Computed values

formula; symmetry; case; method; remark; result
cubic LaFeS3; Pm-3m, #221; -; DFT (PBE); doubtful: it includes the strain energy of another functional's geometry; heat of formation -1.09 eV per atom
SnSe; -; 2D slab; DFT (PBE); -; "unit-cell parameter a 4.291 Å; cell parameter along the b axis 4.407 Å; mean NN distance 2.724 Å; distance between the outermost atomic planes 2.763 Å"